Computed values

[HSE] rhombohedral Bi2Sn4P (10-11) surface (R-3m, no. 166), 7.4 Å thick: electron work function = 4.17 eV
[SOGGA] IrMnCrSi, thin film exposing the (110) face, about 8 Å thick, with niobium in place of the outermost chromium (remark: doubtful): electron work function = 4.49 eV
[r2SCAN+SOC] Zr2TaGe2 (P4/mbm), (101) surface, 9.9 Å film: electron work function = 3.78 eV
[SG4] InZnY2, thin film exposing the (110) face, around 10 Å in thickness: electron work function = 3.57 eV